First-principles data

rev-vdW-DF2//r2SCAN+rVV10 gives the reaction O-H* + Ru(acac)2(CO)2 → O-Ru(acac)(CO)2* + Hacac (Ru(acac)2(CO)2 = bis(acetylacetonato)dicarbonylruthenium) at a full inhibitor layer of acetic acid (bound by AcOH + OH* → C2H3O2* + H2O; 3.4 per nm²), less one molecule per cell, on amorphous SiO2 film surface with an areal OH density of 4.1/nm² (1.45 nm² cell) (remark: not checked against measurements; one patch of a glass that a learned potential made; the slab has a lower form) an E_TS relative to the separated reactants of 0.57 eV, a barrier height measured from the adsorbed state of 1.47 eV, a shift of the transition-state energy by the inhibitor, inhibited less uninhibited surface, each at its best site of 0.70 eV, a final-state energy with products adsorbed, relative to reactants at infinite separation of -0.16 eV and an E(separated products) − E(separated reactants) of 0.72 eV.